Computed values

| compound | system | theory | remark | result |
|---|---|---|---|---|
| V_O + S near the interface of a-La2O3 on a-SiO2 | at a depth of 1.8 Å in amorphous La2O3 from interface 1 | HISS | one site in one model; a metastable level in HSE06; the defect moves or rebonds away from this site; includes a wider rearrangement of the stack; an unsure charge correction; its depth differs with its charge; the same calculation in HSE06 missed its lab check | transition level above valence band of amorphous La2O3 (+5/+4) 2.01 eV; transition level above valence band of amorphous La2O3 (+4/+3) 3.90 eV; transition level above valence band of amorphous La2O3 (+3/+2) 1.27 eV; transition level above valence band of amorphous La2O3 (+2/+1) 4.01 eV |
| V_O defect in the interface region of a-La2O3 on a-HfO2 | layer: amorphous La2O3, distance from interface 1: 0.5 Å, bonded atoms: 1 Hf + 3 La | r²SCAN | one site in one model; a lower structure may be missing; the same calculation in HSE06 missed its lab check | transition level above valence band of amorphous La2O3 (+2/+1) 2.66 eV |